{"compound": "NaMn2SbSe", "space_group": "I4mm", "method": "r²SCAN", "volumetric mass density [g/cm³]": 4.30, "energy relative to the most stable decomposition products [meV atom⁻¹]": 49, "atomisation energy per atom [eV/atom]": 3.16}
{"compound": "hexagonal zirconium ruthenium boride ZrRuB", "space_group": "P-62m", "method": "r²SCAN", "volumetric mass density [g/cm³]": 8.47, "atomisation energy per atom [eV/atom]": 6.81, "Fermi-level density of states [per eV per atom]": 0.28}
{"compound": "orthorhombic MoSbCl8", "space_group": "Immm", "method": "r2SCAN+U+rVV10", "net magnetic moment μ [Bohr magnetons per atom]": 0.0}
{"compound": "orthorhombic lithium barium indium sulfide LiBa2InS4", "space_group": "Ama2", "method": "r2SCAN+rVV10", "cell volume per atom [Å3/atom]": 26}
{"compound": "monoclinic erbium chloride ErCl3", "space_group": "C2/m", "method": "HSE06", "remark": "4f levels left out", "calculated minimum direct energy gap [eV]": 6.42}
{"compound": "orthorhombic K2BaSiO4", "space_group": "Pmn21", "method": "r²SCAN", "volumetric mass density [g/cm³]": 3.76, "atomisation energy per atom [eV/atom]": 5.08}
{"compound": "BiBr3", "space_group": "P42/m", "method": "r2SCAN+D4", "volumetric mass density [g/cm³]": 6.04, "energy relative to the most stable decomposition products [meV atom⁻¹]": 147, "experiment": "BiBr3 (P21/c): density = 5720 kg/m³ (298 K)"}
{"compound": "RbMgBr3", "space_group": "P63/mmc", "method": "HSE06", "calculated minimum direct energy gap [eV]": 5.23}
{"compound": "SrPbLu2O6", "space_group": "R3", "method": "G0W0 with spin-orbit coupling", "calculated band gap Eg [eV]": 3.8}
{"compound": "orthorhombic SrCdGeS4", "space_group": "Ama2", "method": "r²SCAN", "net magnetic moment μ [Bohr magnetons per atom]": 0.0}
{"compound": "BiOF", "space_group": "Cmcm", "method": "r2SCAN+D4", "net magnetic moment μ [Bohr magnetons per atom]": 0.0}
{"compound": "orthorhombic calcium manganese oxide Ca3MnO4", "space_group": "Cmc21", "method": "r2SCAN+rVV10", "FM stabilisation energy against the most favourable competing order [meV per magnetic atom]": -101}
{"compound": "tetragonal silver magnesium aluminum sulfide AgMg2AlS4", "space_group": "I-4", "method": "r²SCAN", "heat of formation [eV/atom]": -1.3}
{"compound": "monoclinic BaMnFeOSe2", "space_group": "P21/m", "system": "transition: Néel", "method": "PBE+U linear response, Monte Carlo", "Néel point calculated by the linear-response method [K]": 186}
{"compound": "TcRhSi2", "space_group": "Pmn21", "method": "r²SCAN", "heat of formation [eV/atom]": -0.6}
{"compound": "cubic nickel gallium carbide Ni6Ga2C", "space_group": "Fm-3m", "system": "double counting: fixed, kelvin: 600", "method": "PBEsol+DMFT at 600 K with a fixed double counting, paramagnetic", "paramagnetic DMFT band gap [eV]": 0.0, "DMFT quasiparticle mass enhancement m*/mb": 1.3, "γ_DMFT per f.u. [mJ/(mol K²)]": 19.8, "largest long-lived local moment along one axis in paramagnetic DMFT [μ_B]": 0.1, "largest equal-time local moment ⟨m_z²⟩^(1/2) from dynamical mean-field theory (DMFT) [μ_B]": 1.03}